First-principles data

## α-cristobalite SiO2(101) with 4.9 single silanols per nm², etch step (*O)TiF3 + HF(g) → *OH + TiF4(g) (HF breaking the last Ti-O back bond; once the site has reacted with 2 HF; Ti in place of the reacting Si atom; the site also has a dative bond to *OH), 1.63 nm² cell
RPBE//r²SCAN+rVV10 results
remark: not checked against measurements
E_ads = E(surface + reactant) − E(surface) − E(reactant): -0.30 eV
E(separated products) − E(separated reactants): -0.47 eV
ΔE_rxn (separated reactants → separated products, best site found): -0.59 eV
reaction energy from separated reactants to adsorbed products: -0.12 eV

## aqueous-phase scission of the silicon–nitrogen bond in Si(NH2)3-N(CH3)SiH3 (a molecular model for SiCN) by the OH⁻ ion, 3 additional explicit water molecules, 1 M etchant, associative mechanism
ωB97M-V/C-PCM//B3LYP-D4 results
remark: this method missed its lab check; the change with temperature is unreliable; ωB97M-V's Si-N barriers are far below those from measured etch rates
decadic logarithm of the Eyring–Polanyi rate per bond in s⁻¹ at 80 °C with etchant at 1 mol dm⁻³: -1.9

## 4H-carborundum [#186], defect pair of the F interstitial and a substitutional O impurity at the C site, most favourable atomic arrangement for each defect charge
HSE06 hybrid DFT results
remark: not checked against measurements
relaxation volume in charge state 0: 10.7 Å³
strain derivative of the formation energy in charge state 0 under tensile biaxial strain in the (001) plane: -232 meV/%
rate of change of the formation energy with uniaxial-stress tensile strain along [100], q = 0, lowest value over orientations: -129 meV/%
strain derivative of the defect formation energy for uniaxial stress along [100] (tensile strain positive), charge state 0, maximum over defect orientations: -17 meV/%

## amorphous In-Ga-Zn-O (In:Ga:Zn = 1:3:2), In atom (neighbours O at 2.05, 2.19, 2.20, 2.20, 2.29 and 2.31 Å; nearest metal Zn at 2.96 Å; 3.79 Å from the defect) at an O vacancy (charge +1; the missing O was bonded to 2 Ga and 2 Zn; nearest metals Zn at 1.6 Å, Ga at 1.8 Å, Ga at 2.3 Å, Zn at 2.4 Å and Ga at 3.4 Å)
HSE06 on r²SCAN geometries results
remark: not checked against measurements; a learned potential made the glass; this method's Ga and In couplings were 30 to 70% too small in two measured radicals; the isotropic part lacks core polarization; this form is never the stable one in HSE06
¹¹⁵In isotropic hyperfine coupling constant: 43.9 MHz
smallest-magnitude principal value of the ¹¹⁵In hyperfine tensor: 42.9 MHz
principal ¹¹⁵In hyperfine coupling constant of intermediate magnitude: 43.3 MHz
principal value of A(¹¹⁵In) with the largest magnitude: 45.5 MHz

## m-hafnium dioxide, defect pair of a substitutional Si impurity at the Hf site and a substitutional C impurity at the O site, charge +3, spin 1/2, on the O site with 3 Hf at a mean 2.08 Å, about C1 symmetry, nucleus: O with 1 Si at 1.75 Å and 3 Hf at 2.20 to 2.42 Å, 2.62 Å from the atom with the most spin
r²SCAN on HSE06 geometries results
remark: in a test radical the isotropic part was over 25% off the all-electron value
a_iso(¹⁷O): -8.52 MHz
anisotropic ¹⁷O hyperfine coupling constant b (A∥ = a + 2b): -3.08 MHz

## HfO2 in the monoclinic P21/c phase with cation-site fractions of 6.25% La and 6.25% Al and a compensating O-site vacancy fraction of 3.12%, cell and ions relaxed to zero stress, single Hf28La2Al2O62 SQS cell
r2SCAN meta-GGA results
remark: not checked against measurements
one third of the trace of the optical dielectric tensor: 4.44

## Pt2Al3 [#164]
optB88-vdW//rev-vdW-DF2 results
formation enthalpy at 298 K including harmonic vibrational contributions: -1.024 eV per atom

## β-Si3N4(0001) termination carrying 6.0 NH2 + 6.0 NH per nm², reacted H2Se (split into HSe (with no bond to the surface) and H (on N)), θ = 0.67 nm⁻²
r²SCAN on r²SCAN+rVV10 geometries results
remark: other products may be lower
adsorbate-induced vacuum level shift relative to the adsorbate-free surface: 1.17 eV

## reaction SiH2OCH(CH2N(CH3)2)(CH3)* → dmap* + SiH2* on Ni/Si-terminated NiSi(010) (axes b < a < c), dmap: 1-dimethylamino-2-propoxide
harmonic transition-state theory on RPBE//rev-vdW-DF2 results
log₁₀ of the forward rate constant k_f (s⁻¹) at 200 °C: 12.9
log₁₀ of the forward rate constant k_f (s⁻¹) at 300 °C: 12.9
log₁₀ of the forward rate constant k_f (s⁻¹) at 400 °C: 12.9
log₁₀(k_−1/s⁻¹), reverse step, per site with θ = 1 for each reacting adsorbate, T = 300 °C: 5.1

## m-zirconium oxide, defect pair of an O interstitial and the H interstitial, most favourable atomic arrangement for each defect charge
DD-r²SCAN results
remark: not checked against measurements
V_rel (q = -1, E_F = VBM): 5.7 Å³
relaxation volume at charge -1, Fermi level at the bottom of the conduction band: 5.4 Å³
strain derivative of the defect formation energy, dE_f/dε, for biaxial tension in the (001) plane, q = -1, E_F at the VBM: -1 meV/%
formation energy change per unit tensile strain under [100] uniaxial stress, q = -1, E_F at the valence band maximum: -14 meV/%

## fluorine-on-oxygen substitutional defect in InGaZnO4 (amorphous, 270 K/ps cooling), charge -1, as a fluoride ion, with two electrons trapped near it, with F bonded to Ga at 1.87 Å, In at 2.40 Å, In at 2.55 Å
r2SCAN meta-GGA results
remark: a learned potential made the glass; in a larger cell the conduction band may take its electrons
highest harmonic LVM wavenumber of the defect in a rigid host: 460 1/cm
Bader partial charge on that fluorine: -0.79 e

## interstitial H near the interfaces of the HfO2/SiO2/Si(001) structure, 6.5 Å into the Si from interface 1, the upper (001) face of Si against SiO2, bonded to 2 Si at charge +1, bonded to 1 Si at charge -1, Fermi level at the VBM of Si, against H2 molecules
r2SCAN meta-GGA results
remark: one site in one model; its depth differs with its charge; not checked against measurements
E^f (q = +1): 1.02 eV